Calculated properties

Ba$_{12}$AlZn$_{2}$ (I4/m) by optB88-vdW (remark: doubtful: it includes the strain energy of another functional's geometry) => energy of mixing from Ba4Al and Ba4Zn in the I4/m structure -11.80 meV/atom